We ran PBEsol at r2SCAN's lattice on Sr on Hf's site next to interstitial H in HfO2 [Pca21] (charge -3, C1 symmetry) and found that its average distance between the defect H atom and 2 neighboring Hf atoms is 2.030 angstrom.